r2SCAN+U predicts that MgNi2O4 (magnesium nickel oxide) (Imma, No. 74) has a shear modulus of 93 GPa and a modulus of elasticity in tension of 232 GPa.
r2SCAN+rVV10 gives actinium trichloride (AcCl3) (P63/m, No. 176) a shear modulus of 17 GPa and a modulus of elasticity in tension of 43 GPa.
DFT-PBEsol gives Ti7N8 (P-43m) a shear modulus of 173 GPa and a modulus of elasticity in tension of 424 GPa.
r2SCAN+rVV10 predicts that KGaTe2 (potassium gallium telluride) (C2/c, No. 15) has a shear modulus of 6 GPa and a modulus of elasticity in tension of 15 GPa.
DFT (r2SCAN) gives Zr3Sn intermetallic (Cmcm, No. 63) a shear modulus of 45 GPa and a modulus of elasticity in tension of 118 GPa.
DFT (r2SCAN) predicts that ZrPd2Pt intermetallic (Cmcm, No. 63) has a shear modulus of 92 GPa and a modulus of elasticity in tension of 241 GPa.
DFT (r2SCAN) predicts that Gd8OsTa7O32 (C2) has a shear modulus of 74 GPa and a modulus of elasticity in tension of 192 GPa.
r2SCAN+U predicts that manganese antimonate (MnSb2O6) (P321, No. 150) has a shear modulus of 71 GPa and a modulus of elasticity in tension of 186 GPa.
DFT (r2SCAN) gives Sc2Hf8Sn2N9 (scandium hafnium tin nitride) (P4/mmm, No. 123) a shear modulus of 104 GPa and a modulus of elasticity in tension of 263 GPa.
r2SCAN+U predicts that Cs8Mo3O12(AsO4) (P21, No. 4) has a shear modulus of 8 GPa and a modulus of elasticity in tension of 22 GPa.
DFT (r2SCAN) predicts that FeNiSi4 (iron nickel silicide) (I41/amd, No. 141) has a shear modulus of 73 GPa and a modulus of elasticity in tension of 194 GPa.
DFT-PBEsol gives scheelite lutetium orthovanadate a shear modulus of 62 GPa and a modulus of elasticity in tension of 165 GPa.
r2SCAN+rVV10 gives LiHCO3 (P21/c) a shear modulus of 33 GPa and a modulus of elasticity in tension of 82 GPa.
DFT (r2SCAN) predicts that Y2Th3N6 (yttrium thorium nitride) (C2/m, No. 12) has a shear modulus of 60 GPa and a modulus of elasticity in tension of 155 GPa.
DFT (r2SCAN) predicts that Zr2AlSi2 (Immm) has a shear modulus of 86 GPa and a modulus of elasticity in tension of 214 GPa.
DFT (r2SCAN) predicts that SnVO2 (tin vanadium oxide) (R-3m, No. 166) has a shear modulus of 55 GPa and a modulus of elasticity in tension of 144 GPa.
DFT (r2SCAN) gives CuScNb7TcO21 (P1, No. 1) a shear modulus of 86 GPa and a modulus of elasticity in tension of 226 GPa.
As measured, LaB6 (Pm-3m) has a Young's modulus of 479 GPa (CaB6 type). DFT (r2SCAN) predicts that lanthanum hexaboride (LaB6) (Pm-3m, No. 221) has a shear modulus of 141 GPa and a modulus of elasticity in tension of 335 GPa.
r2SCAN+U gives FeScSi2O7 (C2, No. 5) a shear modulus of 77 GPa and a modulus of elasticity in tension of 202 GPa.
DFT (r2SCAN) predicts that V2O4(SeO3) (P212121, No. 19) has a shear modulus of 9 GPa and a modulus of elasticity in tension of 24 GPa.
r2SCAN+rVV10 predicts that Ti5Ru10Sn2Si3 (titanium ruthenium tin silicide) (C2/m, No. 12) has a shear modulus of 140 GPa and a modulus of elasticity in tension of 354 GPa.
DFT (r2SCAN) predicts that Sc3O4 (scandium oxide) (Cmcm, No. 63) has a shear modulus of 103 GPa and a modulus of elasticity in tension of 262 GPa.
DFT (r2SCAN) gives MnFe2NiAl4 intermetallic (R-3m, No. 166) a shear modulus of 81 GPa and a modulus of elasticity in tension of 199 GPa.
DFT (r2SCAN) predicts that spinel cadmium aluminate has a shear modulus of 72 GPa and a modulus of elasticity in tension of 192 GPa.